HISS+SOC predicts that K2Li4LaAcAs4 in C2/m, #12 ((001) biaxial strain, ε = +1%) has a computed Eg of 1.60 eV. PBEsol+SOC predicts that Au7Zn in Fm-3m, #225 has a computed Eg of 0.00 eV. GW (G₀W₀@PBEsol) predicts that RuPt in Pm-3m, #221 has a computed Eg of 0.00 eV. HSE predicts that SnMg3SeTe3 in Pmm2, #25 has a computed Eg of 1.34 eV. HSE gives Ag2Zn2AlGaS6 in P1, #1 a computed Eg of 2.13 eV. r²SCAN gives MnAgZnIn in P4mm, #99 (-1.5% uniaxial deformation along [110]) a computed Eg of 0.00 eV. HSE12s predicts that TaVGa in Imma, #74 ((100) plane strained biaxially by +1%, remaining dimensions unchanged) has a computed Eg of 0.00 eV. HSEsol gives Ag2CS3 in P2_1/m, #11 a computed Eg of 0.65 eV.